DFT results

C10H4Cl6N2 (C2/c) was studied in r²SCAN+rVV10 shifted to the HSE06 gap, where its threshold energy for direct absorption of 1 per micrometer equals 4.37 eV, its theoretical absorption threshold measured from the band-gap energy equals 0.28 eV, its threshold energy for direct absorption of 10 per micrometer equals 4.49 eV, its direct absorption coefficient at 589 nm equals 0.00 per μm and its limiting efficiency of a 0.5-micrometre-thick solar cell based on the direct absorption spectrum equals 0.0 %.

Within r2SCAN, Fe2PdAl3 (P4/mmm) is found to have a largest sphere-integrated spin magnetic moment of 1.93 μ_B.

Within r2SCAN, orthorhombic MnPd₆Al₅ (No. 65) is found to have a mean atomic volume of 14 Å3/atom.

Within r²SCAN+rVV10 shifted to the HSE06 gap, hexagonal Cs₄RbNaAs₂ (No. 187) is found to have a theoretical absorption threshold measured from the band-gap energy of 0.62 eV, a threshold energy for direct absorption of 10 per micrometer of 1.35 eV, a direct absorption coefficient at 589 nm of 47 per μm and a limiting efficiency of a 0.5-micrometre-thick solar cell based on the direct absorption spectrum of 7.4 %.

Within HSE06, orthorhombic CaGa₂Se₄ (No. 70) is found to have a theoretical energy gap of 3.0 eV.

tetragonal Ti₂MnRh₂CuAl₂ (No. 115) was studied in r2SCAN, where its L* equals 79, its CIE a* equals 1, its CIELAB b* equals 2 and its C* equals 2.

YHfPd2 (R-3m) was studied in r2SCAN, where its electric field gradient V_zz at Pd equals 0.46 ×10²¹ V/m², its η of the EFG at Pd equals 0.00, its magnitude of the Pd quadrupole coupling constant equals 7.32 MHz and its highest nuclear quadrupole resonance frequency of palladium equals 2.20 MHz.

Within r2SCAN, trigonal PbMgOsO₆ (No. 149) is found to have a minimum Os–O interatomic distance of 1.86 Å, a minimum Mg–O interatomic distance of 2.04 Å and a minimum Pb–O interatomic distance of 2.45 Å.

Within r2SCAN, orthorhombic PbO (No. 19) is found to have an electron effective mass for density of states calculations of 1.6 m_e, an effective conduction band density of states (300 K) of 5.1e+19 cm⁻³, a gap to the next-higher conduction band of 0.00 eV, an effective hole mass of 1.5 m_e, a hole DOS mass m_dh of 2.4 m_e and a N_V (300 K) of 9.1e+19 cm⁻³.

Within HSE06, rhombohedral Cs₄La₃SmSe₈ (No. 166) (remark: 4f levels left out) is found to have a theoretical energy gap of 2.8 eV.

Within r2SCAN, orthorhombic CaCuSn₄ (No. 63) is found to have a mean atoms-in-molecules (AIM) charge on Ca of 1.38 e, a mean atoms-in-molecules (AIM) charge on Cu of -0.34 e and a mean atoms-in-molecules (AIM) charge on Sn of -0.26 e.

Within r2SCAN, monoclinic Sr₄Nb₅O₁₅ (No. 12) is found to have a K_0 of 196 GPa.

orthorhombic HfZr₃Co₄ (No. 47) was studied in r2SCAN, where its C11 equals 237 GPa, its C12 equals 86.4 GPa, its C13 equals 86.9 GPa, its C22 equals 231 GPa, its C23 equals 93.8 GPa and its C33 equals 231 GPa.

Within r²SCAN+U, hexagonal Na₃SmMn₃O₃(AsO₄)₃ (No. 176) is found to have a mean atoms-in-molecules (AIM) charge on Na of 0.90 e, a mean atoms-in-molecules (AIM) charge on Sm of 2.33 e, a mean atoms-in-molecules (AIM) charge on Mn of 1.86 e, a mean atoms-in-molecules (AIM) charge on As of 2.81 e and a mean atoms-in-molecules (AIM) charge on O of -1.27 e.

monoclinic Ba₂InGe (No. 11) was studied in r2SCAN, where its K_0 equals 28 GPa.

Within r2SCAN, monoclinic Mo₂Rh₅Pt₅ (No. 12) is found to have a C46 of 0.7 GPa.

orthorhombic Mg₃Zn₉Ga₂ (No. 71) was studied in r2SCAN, where its formation enthalpy equals 0.0 eV per atom.

monoclinic Ca₅Mg₆ (No. 12) was studied in r2SCAN, where its N_3d(E_F) of Ca in states/(eV·Ca atom) equals 0.72.

RbBiCdSe3 (P21/m) was studied in r²SCAN+rVV10, where its magnitude of the Bi quadrupole coupling constant equals 155 MHz, its highest nuclear quadrupole resonance frequency of bismuth equals 25.9 MHz, its electric field gradient V_zz at Cd equals 3.62 ×10²¹ V/m² and its η of the EFG at Cd equals 0.92.

Within HSE06, FeGe2O4 (Imma) is found to have a magnitude of the largest Fe magnetic moment within atomic spheres of 3.37 μ_B.

trigonal LaYPd₂As₂ (No. 164) was studied in r2SCAN, where its R at λ = 450 nm equals 39 %, its R at λ = 550 nm equals 49 %, its R at λ = 633 nm equals 52 % and its R at λ = 650 nm equals 53 %.

tetragonal La₂ScPd₄Sb₃ (No. 115) was studied in r2SCAN, where its interband contribution to ε_2 at 0.5 eV equals 40, its interband contribution to ε_2 at 0.75 eV equals 30, its interband contribution to ε_2 at 1 eV equals 23, its interband contribution to ε_2 at 1.25 eV equals 25, its interband contribution to ε_2 at 1.5 eV equals 22 and its interband contribution to ε_2 at 2 eV equals 14.

Within r²SCAN+rVV10, monoclinic AgGeTeS (No. 8) is found to have a bare Drude plasma energy of 3.53 eV, a minimum principal-axis bare plasma energy ħω_p,min of 0.66 eV, a lowest-energy plasmon of 15.55 eV, an interband absorption edge of 0.41 eV, a solar-weighted absorptance of an optically thick sample of 61 % and a visible light transmittance of a 10 nm film of 55 %.

Within r2SCAN, La3MgGa2 (P4/mmm) is found to have a mean La Bader volume of 26.9 Å³, a mean Mg Bader volume of 28.8 Å³ and a mean Ga Bader volume of 30.4 Å³.